DFT results

4H-SiC, Mo in an interstitial position, 4H polytype, charge state +1, S = 1/2, approximately C_3v symmetry by HSE06 => sum of C atomic spin populations 0.27 electrons, sum of Mo atomic spin populations 0.60 electrons, sum of Si atomic spin populations 0.13 electrons